DFT results

Within PBEsol on HSE06 geometries, a complex of S incorporated on the N sublattice and Li incorporated on the Ga sublattice (S_N–Li_Ga) in GaN (charge 0, spin 1/2, about Cs symmetry, nucleus: Ga with 4 N at 1.92 to 1.97 Å, 1.97 Å from the atom with the most spin) is found to have a nuclear quadrupole coupling constant (NQCC) of gallium-69 of 12.7 MHz and a ∫(ρ↑ − ρ↓) dV over the atom's Voronoi cell of 0.001 electrons.